When the SrNiTeO$_6$ (11-20) surface [P312] (7.5 Å film) is calculated with SevenNet-0 (machine-learned potential), the γ$_{surf}$ is 0.82 J m⁻².
We ran PBEsol+SOC on the Heusler TiCo$_2$Al (110) surface (4.1 Å film) (remark: doubtful: it includes the strain energy of another functional's geometry) and found that its γ$_{surf}$ is 2.35 J m⁻².